First-principles data

HSE gives Ag2 Ba1 Si1 in P63/mmc a mean density of states in a window of roughly ±0.2 eV centred on EF of 0.291 states/eV per atom.
Experiment gives unstrained Al2 O5 Si1 (andalusite, Pnnm) a transverse speed of sound of 5.651 km/s (single crystal, Voigt average of single-crystal stiffnesses, Brillouin scattering). Experiment gives unstrained Al2 O5 Si1 (sillimanite, Pnma) a Debye temperature of 772 K (from elastic constants). GGA-PBEsol predicts that Al2 O5 Si1 in Cmcm (cell parameters taken from Al2TiO5) has a polycrystalline transverse sound velocity of 4.242 km/s and a Debye temperature ΘD from the average sound velocity of 653.5 K.
PET-OMat-S (machine-learned potential) predicts that Mg1 Mn6 Se5 Te2 in R3m has an elastic tensor component C44 of 10.97 GPa, a ν_VRH of 0.360, an aggregate compressional wave velocity VP of 3.737 km/s, a polycrystalline transverse sound velocity of 1.746 km/s and a Debye temperature ΘD from the average sound velocity of 193.1 K.
MACE-MPA-0 (machine-learned potential) predicts that Mo4 Ta3 W2 in P-3m1 has a softest optical mode frequency at q = 0 (negative if unstable) of 113.9 cm-1.